{"formula": "CuNi2Ru2Fe", "sg": "C2", "xc": "v2-sregTM", "remark": "not the ground state", "electronic density of states near the Fermi level (within about 0.4 eV) [states/eV per atom]": 1.252, "spin polarisation near the Fermi level [%]": 4.43, "maximum site-projected spin moment [μB]": 2.196}
{"formula": "Ta8GeS15", "sg": "R3m", "xc": "r²SCAN+SOC", "electronic density of states near the Fermi level (within about 0.4 eV) [states/eV per atom]": 0.472}
{"formula": "RuCo6", "sg": "R-3m", "case": "Ni substituting for Ru, 14.3% Ni", "xc": "GGA-PBEsol", "electronic density of states near the Fermi level (within about 0.4 eV) [states/eV per atom]": 1.258, "spin polarisation near the Fermi level [%]": -41.41, "net magnetic moment of the simulation cell (spin only) [μB]": 64.71, "maximum site-projected spin moment [μB]": 1.683}
{"formula": "Sr2Bi3", "sg": "C2/m", "case": "Ag substituting for Bi (9-fold site), 1 in 15", "xc": "GGA-PBEsol", "electronic density of states near the Fermi level (within about 0.4 eV) [states/eV per atom]": 0.302}
{"formula": "ZrLaGe", "sg": "I4/mmm", "xc": "MS0", "electronic density of states near the Fermi level (within about 0.4 eV) [states/eV per atom]": 1.199}
{"formula": "CaSrBa2", "sg": "F-43m", "xc": "AM05", "electronic density of states near the Fermi level (within about 0.4 eV) [states/eV per atom]": 1.459}
{"formula": "A15 SnTa3", "case": "substitutional Ge impurity at the Sn site (GeSn), substitution level 1/8", "xc": "GGA-PBEsol", "electronic density of states near the Fermi level (within about 0.4 eV) [states/eV per atom]": 0.960}
{"formula": "Al4Ga4N7As", "sg": "Cm", "case": "substitutional Hg impurity at the Al site (HgAl) (site 3 of 4), 25% Hg-doped", "xc": "MS-B86bl", "remark": "doubtful: the k-mesh, or the interpolation on it, may be too coarse", "electronic density of states near the Fermi level (within about 0.4 eV) [states/eV per atom]": 0.142}
{"formula": "Hf4O", "sg": "Pm-3m", "case": "substitutional Ti impurity at the Hf site (TiHf) (14-fold site), substitution level 1/32", "xc": "HSE", "electronic density of states near the Fermi level (within about 0.4 eV) [states/eV per atom]": 0.512}
{"formula": "Ga4Ir2Sc", "sg": "R-3m", "case": "neutral Ga monovacancy (VGa) (11-fold site), 49 atoms/cell", "xc": "GGA-PBEsol", "electronic density of states near the Fermi level (within about 0.4 eV) [states/eV per atom]": 0.449}
{"formula": "Ti2Si", "sg": "I4/mcm", "case": "substitutional Ge impurity at the Si site (GeSi), substitution level 1/8", "xc": "GGA-PBEsol", "electronic density of states near the Fermi level (within about 0.4 eV) [states/eV per atom]": 0.655}
{"formula": "Ag3Y3Si2Ge", "sg": "P31m", "xc": "rSCAN", "electronic density of states near the Fermi level (within about 0.4 eV) [states/eV per atom]": 0.155}